We ran ωB97M-V/SMD//B3LYP-D4 on the initial TS of Si–Si bond oxidation in SiF3–SiH3 (silicon cluster model) by H2SO5 in aqueous solution (3 further explicit waters, etchant at 1 mol/L, its parts already together, multistep oxidation; at this point: Si-O forms and H transfer) and found that its Si-Si Wiberg bond order (bond to the leaving group) is 0.89, its intrinsic atomic orbital charge on the central Si is 1.64 e, its intrinsic atomic orbital charge on the leaving Si is 0.32 e and its Si-O Wiberg bond order (forming bond) is 0.38. We ran DD-r²SCAN on the N_O–Ta_Hf pair in monoclinic HfO2 (No. 14) (O site with Hf coordination number 3 and average bond distance 2.08 Å, supercell moment 0 μB for charge +2, 1 μB for charge +1) (remark: one charge is never the lowest (negative U); a lower electronic state was found; the carrier changes its orbital on the way; one vibration describes it poorly; from an extrapolated curve; such barriers missed their lab check, and real ones can be far lower) and found that its classical capture barrier from the configuration-coordinate curves (electron capture at charge +2) is 0.05 eV.